Computed values

Q: What does PET-OMat-S (machine-learned potential) give for monoclinic AlNbO4 [C2/m] (+1.6% uniaxial strain along [010])?
A: The strain energy is 2.254 meV/atom and the axial stress under uniaxial loading (tensile positive) is 3.776 GPa.